Simulation summary

Formula  Space group  Case  Method  Remark  E_surf [J/m2]
CuMgInTe3  C2221  (111) surface  r2SCAN+rVV10  may be polar  0.56